Compound, Space group, Case, Functional, Remark, Result
Ti₂CoNiSi₂, "Amm2, #38", -, GGA-PBEsol, -, N(E) within ~0.4 eV of EF 0.724 states/eV per atom
TaMo₃Se₅Te₃, "Pm, #6", -, vdW-DF-cx, "doubtful: the average over energy may be far from the value at the Fermi level itself, and can even change the other way", N(E) within ~0.4 eV of EF 0.314 states/eV per atom
NbW2MoS8, P3m1, at 2 GPa, GFN1-xTB (tight binding), -, N(E) within ~0.4 eV of EF 0.257 states/eV per atom
W₂Hf₂S₅Se₃, "P3m1, #156", in the unit cell of W₂Mo₂S₅Se₃, PBE+D3(BJ), -, N(E) within ~0.4 eV of EF 0.381 states/eV per atom
Sr4Bi3, I-43d, +1.2% shear strain between [110] and [001], GGA-PBE, doubtful, N(E) within ~0.4 eV of EF 0.561 states/eV per atom
NbPt₂Ta₃, "Pmc2₁, #26", -, LDA, -, N(E) within ~0.4 eV of EF 0.720 states/eV per atom
Hf2TiN3, C2/m, -1% uniaxial strain along [001], WC, -, N(E) within ~0.4 eV of EF 0.337 states/eV per atom; total energy per atom referenced to zero strain 1.284 meV per atom; applied uniaxial stress (σ > 0 for tension) -3.980 GPa
WTi₃Se₅TeS₂, "P3m1, #156", +3% shear deformation between [1-100] and [0001], vdW-DF, -, N(E) within ~0.4 eV of EF 0.367 states/eV per atom
Pb₃HfSn₂S₉, "Cmmm, #65", -, LAK, doubtful, N(E) within ~0.4 eV of EF 0.186 states/eV per atom
CdFeTe₂, "P-4m2, #115", (001) plane strained biaxially by +3%, GGA-PBEsol, doubtful, N(E) within ~0.4 eV of EF 0.733 states/eV per atom
TaNb5As3P3, Cm, +3.6% shear strain between [010] and [001], r²SCAN, -, N(E) within ~0.4 eV of EF 0.244 states/eV per atom; total energy per atom referenced to zero strain 12.07 meV per atom; shear stress 6.425 GPa
Ti₃O₅, "C2/m, #12", "+1% biaxial strain in (100), no Poisson relaxation", GGA-PBEsol, -, N(E) within ~0.4 eV of EF 0.393 states/eV per atom; total energy per atom referenced to zero strain 2.976 meV per atom; mean in-plane stress σ∥ (positive = tensile) 4.832 GPa